DFT results

Compound, Symmetry, System, Theory, Remark, Al-N bond length (most elongated bond of this type) under a tensile strain of 3.4% [Å], Al-N bond length (most elongated bond of this type) under a tensile strain of 5.9% [Å], Al-N bond length (most elongated bond of this type) under a tensile strain of 8.4% [Å], Al-N bond length (most elongated bond of this type) under a tensile strain of 10.9% [Å], Al-N bond length (most elongated bond of this type) under a tensile strain of 13.4% [Å], Al-N bond length (most elongated bond of this type) under a tensile strain of 15.9% [Å]
AlN, P63mc, "ordered alloy with carbon at a site fraction x = 1/8 on the nitrogen sublattice, wurtzite-type Al8N7C, charge-neutral Cm cell, uniaxial tensile stress along [0001]", r2SCAN, "the structure may change to another form before the highest stress; the cell distorts with no load, and only one orientation of that was followed", 1.936, 1.970, 2.011, 2.065, 2.139, 2.263